Computed values

Task: estimate the r2SCAN0 result for ZnO [P6_3mc, no. 186] (under biaxial strain of -1% in the (11-20) plane).
Answer: volume 11.5 Å³ per atom

Q: What does DFT-LDA give for BaSr2In3Sn3H3 [R3]?
A: The volume is 23.4 Å³ per atom.

Task: estimate the GGA-PBEsol result for PbSn3Se4 [Cmmm, no. 65].
Answer: volume 26.8 Å³ per atom

Task: estimate the r²SCAN result for CdZnS2 [P-4m2, no. 115].
Answer: volume 22.3 Å³ per atom